Computed values

- Sb5 cluster on freestanding monolayer MoS2 with one in 16 top S atoms missing, most stable configuration found, no reaction with the surface: rev-vdW-DF2 (remark: the same calculation in r2SCAN+rVV10 missed its lab check; each separated part has a vacancy of its own) energy released per atom when isolated adatoms aggregate into the cluster (positive if exothermic) -0.59 eV, ΔE for detaching one adatom to infinite separation on the surface -0.55 eV, ΔE of fission into supported clusters of size 3 and 2 1.17 eV
- Ag_5 adsorbed on NH-for-N substituted TiN(111) (the next N layer fully replaced by NH), most stable configuration found, no reaction with the surface: RPBE (remark: the same calculation in r2SCAN+rVV10 missed its lab check; a larger cell may hold a lower, longer shape; an idealized termination) energy released per atom when isolated adatoms aggregate into the cluster (positive if exothermic) 0.80 eV, ΔE for detaching one adatom to infinite separation on the surface 1.16 eV, E_f/atom, referenced to the bulk metal 0.89 eV, average energy per atom needed to remove all atoms of the cluster from the surface to vacuum as free atoms 1.13 eV, ΔE of fission into supported clusters of size 3 and 2 1.15 eV
- a 2-atom Al cluster on Ru(0001), lowest form found, unreacted with the surface: r²SCAN+rVV10 (remark: this method missed its lab check; the program warned about an electronic state) energy released per atom when isolated adatoms aggregate into the cluster (positive if exothermic) -0.01 eV, ΔE for detaching one adatom to infinite separation on the surface -0.03 eV, E_f/atom, referenced to the bulk metal -0.75 eV, average energy per atom needed to remove all atoms of the cluster from the surface to vacuum as free atoms 4.49 eV
- a 4-atom Ir cluster on α-cristobalite SiO2(101) with 2.4 OSiMe3 and 2.4 OH per nm², lowest form found, unreacted with the surface: rev-vdW-DF2 (remark: the same calculation in r2SCAN+rVV10 missed its lab check; may include a change of the surface itself; an atom lies within the surface; rests on an intact structure that is metastable against reacting with the surface; the flat form isn't level) energy released per atom when isolated adatoms aggregate into the cluster (positive if exothermic) 2.16 eV, ΔE for detaching one adatom to infinite separation on the surface 3.09 eV, E_f/atom, referenced to the bulk metal 3.59 eV, average energy per atom needed to remove all atoms of the cluster from the surface to vacuum as free atoms 4.12 eV, ΔE of fission into supported clusters of size 2 and 2 4.37 eV
- a 6-atom Rh cluster on bare GaN(10-10), lowest form found, unreacted with the surface: r²SCAN+rVV10 (remark: this method missed its lab check; a larger cell may hold a lower, longer shape; the flat form isn't level) energy released per atom when isolated adatoms aggregate into the cluster (positive if exothermic) 1.14 eV, ΔE for detaching one adatom to infinite separation on the surface 1.48 eV, E_f/atom, referenced to the bulk metal 1.50 eV, average energy per atom needed to remove all atoms of the cluster from the surface to vacuum as free atoms 4.28 eV, ΔE of fission into supported clusters of size 4 and 2 1.94 eV, ΔE of fission into supported clusters of size 3 and 3 2.14 eV
- Pt_3/WC(0001)-W (clean surface, W-terminated), most stable configuration found, no reaction with the surface: GGA-PBEsol (remark: the same calculation in r2SCAN+rVV10 missed its lab check) energy released per atom when isolated adatoms aggregate into the cluster (positive if exothermic) 0.10 eV, ΔE for detaching one adatom to infinite separation on the surface 0.23 eV, E_f/atom, referenced to the bulk metal -0.65 eV
- W_3 cluster on the clean Ta-terminated θ-TaN(0001) surface, most stable configuration found, no reaction with the surface: GGA-PBEsol (remark: the same calculation in r2SCAN+rVV10 missed its lab check) energy released per atom when isolated adatoms aggregate into the cluster (positive if exothermic) 0.59 eV, ΔE for detaching one adatom to infinite separation on the surface 0.76 eV, E_f/atom, referenced to the bulk metal 1.38 eV, average energy per atom needed to remove all atoms of the cluster from the surface to vacuum as free atoms 7.76 eV
- Mo2/(OH + H)/Si(100)-(2×1) (one pair on each dimer, all OH on the same side of the row), lowest energy found, reactions with the surface allowed: HSE06+D3(BJ)//r²SCAN+rVV10 (remark: the same calculation in r2SCAN+rVV10 missed its lab check; an atom lies within the surface; includes the cost of raising sunken adatoms to the surface; it reacts with the surface, and a lower structure may well be missing) energy released per atom when isolated adatoms aggregate into the cluster (positive if exothermic) 0.53 eV
- Ta4 cluster adsorbed on clean alpha-Al2O3(0001), most stable configuration found, no reaction with the surface: r²SCAN+rVV10 (remark: this method missed its lab check; the flat form isn't level) energy released per atom when isolated adatoms aggregate into the cluster (positive if exothermic) 1.91 eV, ΔE for detaching one adatom to infinite separation on the surface 2.91 eV, E_f/atom, referenced to the bulk metal 2.59 eV, average energy per atom needed to remove all atoms of the cluster from the surface to vacuum as free atoms 5.71 eV, ΔE of fission into supported clusters of size 2 and 2 4.07 eV
- Sb4/Mo(110), most stable configuration found, no reaction with the surface: GGA-PBEsol (remark: the same calculation in r2SCAN+rVV10 missed its lab check; a much lower form may have been missed) energy released per atom when isolated adatoms aggregate into the cluster (positive if exothermic) -0.19 eV, ΔE for detaching one adatom to infinite separation on the surface -0.44 eV, average energy per atom needed to remove all atoms of the cluster from the surface to vacuum as free atoms 4.84 eV, ΔE of fission into supported clusters of size 2 and 2 -0.45 eV
- Pt4/W(110), most stable configuration found, no reaction with the surface: GGA-PBEsol (remark: the same calculation in r2SCAN+rVV10 missed its lab check) energy released per atom when isolated adatoms aggregate into the cluster (positive if exothermic) 0.17 eV, ΔE for detaching one adatom to infinite separation on the surface 0.30 eV, E_f/atom, referenced to the bulk metal -0.85 eV, ΔE of fission into supported clusters of size 2 and 2 0.48 eV
- a 4-atom Cu cluster on Cu(100), lowest form found, unreacted with the surface: GGA-PBEsol (remark: the same calculation in r2SCAN+rVV10 missed its lab check; a larger cell may hold a lower, longer shape) energy released per atom when isolated adatoms aggregate into the cluster (positive if exothermic) 0.34 eV, ΔE for detaching one adatom to infinite separation on the surface 0.55 eV, E_f/atom, referenced to the bulk metal 0.37 eV, average energy per atom needed to remove all atoms of the cluster from the surface to vacuum as free atoms 3.70 eV, ΔE of fission into supported clusters of size 2 and 2 0.61 eV
- graphene-supported Sn_2 cluster, most stable configuration found, no reaction with the surface: rev-vdW-DF2 (remark: the same calculation in r2SCAN+rVV10 missed its lab check) energy released per atom when isolated adatoms aggregate into the cluster (positive if exothermic) 1.02 eV, ΔE for detaching one adatom to infinite separation on the surface 2.03 eV
- Ti_5 cluster on an h-BN monolayer, most stable configuration found, no reaction with the surface: r²SCAN+rVV10 (remark: this method missed its lab check) energy released per atom when isolated adatoms aggregate into the cluster (positive if exothermic) 1.75 eV, ΔE for detaching one adatom to infinite separation on the surface 2.50 eV, E_f/atom, referenced to the bulk metal 2.30 eV, average energy per atom needed to remove all atoms of the cluster from the surface to vacuum as free atoms 2.58 eV, ΔE of fission into supported clusters of size 3 and 2 3.47 eV
- cluster of 3 Ir atoms on adsorbate-free Ge(100) in the p(2×2) buckled-dimer reconstruction, lowest energy found, reactions with the surface allowed: rev-vdW-DF2 (remark: the same calculation in r2SCAN+rVV10 missed its lab check; may include a change of the surface itself; an atom lies within the surface; it reacts with the surface, and a lower structure may well be missing) energy released per atom when isolated adatoms aggregate into the cluster (positive if exothermic) 1.48 eV, E_f/atom, referenced to the bulk metal 0.15 eV, average energy per atom needed to remove all atoms of the cluster from the surface to vacuum as free atoms 7.56 eV
- adsorbed rhodium cluster of 4 atoms on clean MgO(100), most stable configuration found, no reaction with the surface: r²SCAN+rVV10 (remark: this method missed its lab check) energy released per atom when isolated adatoms aggregate into the cluster (positive if exothermic) 1.61 eV, ΔE for detaching one adatom to infinite separation on the surface 2.53 eV, E_f/atom, referenced to the bulk metal 2.66 eV, average energy per atom needed to remove all atoms of the cluster from the surface to vacuum as free atoms 3.13 eV, ΔE of fission into supported clusters of size 2 and 2 2.86 eV
- 4-atom Pd cluster on the bare m-HfO2(-111) surface, most stable configuration found, no reaction with the surface: r²SCAN+rVV10 (remark: this method missed its lab check) energy released per atom when isolated adatoms aggregate into the cluster (positive if exothermic) 0.63 eV, ΔE for detaching one adatom to infinite separation on the surface 1.31 eV, average energy per atom needed to remove all atoms of the cluster from the surface to vacuum as free atoms 3.01 eV, ΔE of fission into supported clusters of size 2 and 2 1.84 eV
- 5-atom Ta nanocluster on adsorbate-free beta-Mo2N(001), most stable configuration found, no reaction with the surface: RPBE (remark: the same calculation in r2SCAN+rVV10 missed its lab check; rests on an intact structure that is metastable against reacting with the surface) energy released per atom when isolated adatoms aggregate into the cluster (positive if exothermic) 0.86 eV, ΔE for detaching one adatom to infinite separation on the surface 1.09 eV, E_f/atom, referenced to the bulk metal 1.22 eV, average energy per atom needed to remove all atoms of the cluster from the surface to vacuum as free atoms 6.25 eV, ΔE of fission into supported clusters of size 3 and 2 2.15 eV
- 2-atom Ag nanocluster on adsorbate-free beta-Si3N4(0001), most stable configuration found, no reaction with the surface: r²SCAN+rVV10 (remark: this method missed its lab check; the surface is metastable, as it has a lower form; the flat form isn't level) energy released per atom when isolated adatoms aggregate into the cluster (positive if exothermic) 0.08 eV, ΔE for detaching one adatom to infinite separation on the surface 0.16 eV, E_f/atom, referenced to the bulk metal 0.59 eV, average energy per atom needed to remove all atoms of the cluster from the surface to vacuum as free atoms 2.58 eV
- zinc cluster (n = 5) on a monolayer WSe2 support, most stable configuration found, no reaction with the surface: r²SCAN+rVV10 (remark: this method missed its lab check; a larger cell may hold a lower, longer shape) energy released per atom when isolated adatoms aggregate into the cluster (positive if exothermic) 0.33 eV, ΔE for detaching one adatom to infinite separation on the surface 0.38 eV, E_f/atom, referenced to the bulk metal 1.18 eV, average energy per atom needed to remove all atoms of the cluster from the surface to vacuum as free atoms 0.51 eV, ΔE of fission into supported clusters of size 3 and 2 0.69 eV